* Bi3O3(AsO4) (R3m), (11-20) surface: r²SCAN ionization energy 5.99 eV
* ZnBe$_{2}$H$_{6}$(1 1 0) surface (Ibam): r²SCAN ionization energy 7.13 eV